Simulation summary

C8H7Cl2N3S (space group P-1) by r2SCAN+rVV10 => theoretical Eg^dir 2.34 eV
Zr3Mn3Ge2Si (space group P-62m) by r2SCAN meta-GGA => 4d orbital population per Zr atom (occupied states) 3.2, centroid of the occupied Zr 4d PDOS (EF = 0) -2.06 eV, 3d orbital population per Mn atom (occupied states) 5.7, centroid of the occupied Mn 3d PDOS (EF = 0) -2.48 eV, 4s orbital population per Ge atom (occupied states) 1.3, centroid of the occupied Ge 4s PDOS (EF = 0) -9.12 eV